Calculated properties

Task: estimate the PBEsol result for Si6GeC5 (space group C2).
Answer: energy of mixing ΔE_mix (reference states: SiGe and SiC, both in space group Imm2) 58.27 meV/atom